wurtzite gallium nitride (space group P63mc, hexagonal), N(Ga) center, spin-polarized, total moment 0 μB at charge state +2 and 1 μB at charge state +1, not the lowest-energy structure but a metastable one at charge state +1
functional: HISS
remark: a lower electronic state was found; such values missed their lab check
E_em for electron capture at q = +2 (vertical, if radiative): 1.74 eV
optical ionization energy (vertical) for electron detrapping from charge +1: 3.78 eV
vertical optical emission energy, defect to valence band, charge +1 before capture: 0.28 eV
vertical photoionisation energy for hole release from charge state +2: 2.32 eV

beta-silicon nitride, Mg(Si) center, net magnetization 2 μB (q = 0), 1 μB (q = -1)
functional: HISS
remark: such values missed their lab check
E_em for electron capture at q = 0 (vertical, if radiative): 4.63 eV
vertical photoionisation energy for hole release from charge state 0: 1.99 eV

monoclinic hafnium oxide (space group P21/c, monoclinic), (F(O)–H(i)) defect complex, 3-fold Hf-coordinated O site, mean distance 2.08 Å, total magnetic moment 1 μB for q = +1 and 0 μB for q = 0, metastable configuration for q = +1
functional: DD-r²SCAN
remark: one charge is never the lowest (negative U); the host also self-traps holes; such values missed their lab check
vertical optical emission energy, defect to valence band, charge 0 before capture: 0.91 eV
vertical photoionisation energy for hole release from charge state +1: 5.03 eV

4H-SiC (space group P63mc), B on Si's site next to a vacancy of Si, on the hexagonal site of Si and the hexagonal site of Si, net spin 3 μB at charge -2 and 2 μB at charge -3, in a metastable form at charge -3
functional: HISS
remark: the spin is unsure; the pair isn't bound at some charges; such values missed their lab check
E_em for electron capture at q = -2 (vertical, if radiative): 0.20 eV
optical ionization energy (vertical) for electron detrapping from charge -3: 1.01 eV
vertical optical emission energy, defect to valence band, charge -3 before capture: 2.67 eV
vertical photoionisation energy for hole release from charge state -2: 3.49 eV

diamond cubic Si (space group Fd-3m), Zn on Si's site next to interstitial Li, net spin 1 μB at charge 0 and 0 μB at charge -1
functional: DD-r²SCAN
remark: such values missed their lab check
E_em for electron capture at q = 0 (vertical, if radiative): 0.80 eV
vertical photoionisation energy for hole release from charge state 0: 0.35 eV

ordered Hf0.5Zr0.5O2 (space group Pc, monoclinic), Pt(Hf) center, net magnetization 0 μB (q = 0), 1 μB (q = -1)
functional: HISS
remark: the host also self-traps holes; such values missed their lab check
vertical optical emission energy, defect to valence band, charge -1 before capture: 1.65 eV
vertical photoionisation energy for hole release from charge state 0: 5.44 eV

c-indium oxide, Al(In) center, 6-fold O-coordinated In site, mean distance 2.19 Å, total magnetic moment 1 μB for q = +1 and 0 μB for q = 0, metastable configuration for q = 0
functional: DD-r²SCAN
remark: such values missed their lab check
E_em for electron capture at q = +1 (vertical, if radiative): 0.92 eV

wurtzite aluminum nitride, Zn(Al) center, net magnetization 1 μB (q = 0), 0 μB (q = -1)
functional: DD-r²SCAN
remark: such values missed their lab check
E_em for electron capture at q = 0 (vertical, if radiative): 4.37 eV
optical ionization energy (vertical) for electron detrapping from charge -1: 5.94 eV
vertical optical emission energy, defect to valence band, charge -1 before capture: 0.71 eV
vertical photoionisation energy for hole release from charge state 0: 2.28 eV

baddeleyite (zirconia), Re(Zr) center, spin-polarized, total moment 0 μB at charge state -3 and 1 μB at charge state -4, not the lowest-energy structure but a metastable one at charge state -3
functional: HSE06 hybrid DFT
remark: one charge is never the lowest (negative U); a lower electronic state was found; the host also self-traps holes; such energies were too low in their lab check
vertical optical emission energy, defect to valence band, charge -4 before capture: 3.20 eV
vertical photoionisation energy for hole release from charge state -3: 5.14 eV

alpha-quartz silica, Te(O) center, spin-polarized, total moment 2 μB at charge state +2 and 1 μB at charge state +1, not the lowest-energy structure but a metastable one at charge state +2
functional: DD-r²SCAN
remark: such values missed their lab check
E_em for electron capture at q = +2 (vertical, if radiative): 5.52 eV
optical ionization energy (vertical) for electron detrapping from charge +1: 9.70 eV
vertical optical emission energy, defect to valence band, charge +1 before capture: 0.88 eV
vertical photoionisation energy for hole release from charge state +2: 5.06 eV

zinc-blende gallium arsenide (space group F-43m, cubic), Mn(Ga) center, net magnetization 4 μB (q = 0), 5 μB (q = -1)
functional: HISS
remark: depends on the cell's size; such values missed their lab check
E_em for electron capture at q = 0 (vertical, if radiative): 1.55 eV
optical ionization energy (vertical) for electron detrapping from charge -1: 1.64 eV
vertical optical emission energy, defect to valence band, charge -1 before capture: 0.07 eV
vertical photoionisation energy for hole release from charge state 0: 0.17 eV

β-Ga2O3 (space group C2/m), C on O's site, on the O site with 4 Ga neighbours at a mean 2.01 Å, net spin 1 μB at charge -1 and 0 μB at charge -2, in a metastable form at charge -1
functional: HISS
remark: such values missed their lab check
E_em for electron capture at q = -1 (vertical, if radiative): 0.10 eV
optical ionization energy (vertical) for electron detrapping from charge -2: 2.57 eV